r2SCAN+U gives LaMnGaO5 [Pbam] a compression modulus of 179 GPa.
r2SCAN meta-GGA gives CsBC3ClF9 [P2_13] a compression modulus of 9 GPa.
r2SCAN+rVV10 gives C5H7BrO2Pd [P-1] a compression modulus of 13 GPa.
r2SCAN meta-GGA predicts that gold tin antimonide (Au2SnSb) [R-3m] has a compression modulus of 87 GPa.
r2SCAN meta-GGA predicts that Fe2PdPt intermetallic [Cmmm] has a compression modulus of 199 GPa.
r2SCAN meta-GGA gives Sc2NbB6 [P6/mmm] a compression modulus of 231 GPa.
r2SCAN meta-GGA predicts that La8In3 intermetallic [C2/m] has a compression modulus of 35 GPa.
r2SCAN meta-GGA gives Sc3Pd12Sn [P4/mmm] a compression modulus of 161 GPa.